Q: What does PBEsol give for Co randomly substituted for Ru in Ru (P6_3/mmc) (3.1 per 100 host sites, ferromagnetic initial configuration)?
A: The shortest distance from Co to the nearest Co is 2.60 Å, the shortest distance from Co to the nearest Ru is 2.58 Å and the shortest distance from Ru to the nearest Ru is 2.59 Å.